{"formula": "intermetallic TaCuZn2", "sg": "P4/mmm", "xc": "r²SCAN", "ρab (phonon-limited, 300 K) [μΩ·cm]": 7.684, "phonon resistivity ρph parallel to c at T = 300 K [μΩ·cm]": 14.92, "total EPC strength λ": 0.304, "electronic mean free path ℓ at 300 K [nm]": 11.87}
{"formula": "W2V4C5Si", "sg": "P3m1", "xc": "r²SCAN", "ρab (phonon-limited, 300 K) [μΩ·cm]": 97.64, "phonon resistivity ρph parallel to c at T = 300 K [μΩ·cm]": 2249, "total EPC strength λ": 0.925, "electronic mean free path ℓ at 300 K [nm]": 1.655}
{"formula": "intermetallic RuAl3", "sg": "P-3m1", "xc": "PBEsol", "ρab (phonon-limited, 300 K) [μΩ·cm]": 16.08, "phonon resistivity ρph parallel to c at T = 300 K [μΩ·cm]": 12.23, "total EPC strength λ": 0.715, "electronic mean free path ℓ at 300 K [nm]": 6.758}
{"formula": "intermetallic Ca2PdZn3", "sg": "R-3m", "xc": "r²SCAN", "ρab (phonon-limited, 300 K) [μΩ·cm]": 15.33, "phonon resistivity ρph parallel to c at T = 300 K [μΩ·cm]": 18.53, "total EPC strength λ": 0.470, "electronic mean free path ℓ at 300 K [nm]": 7.096}
{"formula": "ScTiNi4Al2", "sg": "P4/mmm", "case": "on the lattice of ScTiCu4Al2", "xc": "r²SCAN", "ρab (phonon-limited, 300 K) [μΩ·cm]": 37.33, "phonon resistivity ρph parallel to c at T = 300 K [μΩ·cm]": 34.03, "total EPC strength λ": 0.571, "electronic mean free path ℓ at 300 K [nm]": 3.571}
{"formula": "Mg2Si (magnesium silicide)", "sg": "P4/nmm", "xc": "PBEsol", "ρab (phonon-limited, 300 K) [μΩ·cm]": 25.41, "phonon resistivity ρph parallel to c at T = 300 K [μΩ·cm]": 58.39, "total EPC strength λ": 0.528, "electronic mean free path ℓ at 300 K [nm]": 6.281}
{"formula": "Si3C", "sg": "P-4m2", "xc": "PBEsol", "remark": "doubtful", "ρab (phonon-limited, 300 K) [μΩ·cm]": 50.36, "phonon resistivity ρph parallel to c at T = 300 K [μΩ·cm]": 89.83, "total EPC strength λ": 0.259, "electronic mean free path ℓ at 300 K [nm]": 9.438}
{"formula": "intermetallic Pd3AgCu2", "sg": "P-3m1", "xc": "r²SCAN", "ρab (phonon-limited, 300 K) [μΩ·cm]": 3.253, "phonon resistivity ρph parallel to c at T = 300 K [μΩ·cm]": 3.140, "total EPC strength λ": 0.126, "electronic mean free path ℓ at 300 K [nm]": 33.26}